Q: What does B3LYP give for monoclinic lead chromate?
A: The isotropic shear modulus is 14.1 GPa, the isotropic Young's modulus is 35.7 GPa, the isotropic Poisson's ratio is 0.266, the elastic constant C11 is 78.1 GPa, the elastic constant C12 is 4.2 GPa and the elastic constant C13 is 16.9 GPa.

Q: What does OFR2 give for alpha-magnesium antimonide?
A: The lattice constant a is 4.529 Å and the lattice constant c is 7.175 Å.
As measured, it has a = 4.573, c = 7.229 Å (D5_2).

Task: estimate the BEEF-vdW result for tetragonal Au₂Er (I4/mmm, No. 139).
Answer: lattice constant a 3.740 Å and lattice constant c 9.115 Å
As measured, it has a = 3.665, c = 8.932 Å (CaC2 type).

Q: What does HSE06 give for rhombohedral arsenic(III) iodide (AsI₃) (R-3, No. 148)?
A: The calculated least direct gap is 3.20 eV.